Computed values

rhombohedral Zr<sub>3</sub>Nb<sub>3</sub>Au<sub>2</sub> in R32
functional: OFR2
average volume per atom: 18.8 Å³/atom

tetragonal YAgTe<sub>2</sub> in P-42<sub>1</sub>m
functional: PET-OMat-S (machine-learned potential)
average volume per atom: 29.9 Å³/atom

cubic TiRuAl<sub>2</sub> in F-43m
functional: r2SCAN
average volume per atom: 14.3 Å³/atom

hexagonal Co<sub>2</sub>AsTe<sub>2</sub> in P6<sub>3</sub>/mmc
functional: r²SCAN+rVV10
average volume per atom: 19.0 Å³/atom

hexagonal Sc<sub>3</sub>CuZn<sub>3</sub>Si<sub>2</sub> in P-62m
functional: r2SCAN
average volume per atom: 16.2 Å³/atom

tetragonal Ca<sub>2</sub>AsH in P4/nmm
functional: r²SCAN+rVV10
average volume per atom: 19.7 Å³/atom

tetragonal Ni<sub>4</sub>ZrTi<sub>3</sub> in I4/mmm
functional: EAM (force field)
remark: doubtful
average volume per atom: 14.4 Å³/atom

rhombohedral K<sub>4</sub>NaAt<sub>5</sub> in R-3m
functional: PBEsol
average volume per atom: 44.1 Å³/atom

monoclinic NiIn<sub>2</sub>Te<sub>4</sub> in C2
functional: r2SCAN
average volume per atom: 32.0 Å³/atom

orthorhombic VCr<sub>7</sub> in Cmmm
functional: HSE06
average volume per atom: 11.3 Å³/atom

Fr5Br2I3 in C2/m
functional: PBEsol
average volume per atom: 54.7 Å³/atom

monoclinic Ga<sub>5</sub>BAs<sub>6</sub> in Pm
functional: r2SCAN
average volume per atom: 21.1 Å³/atom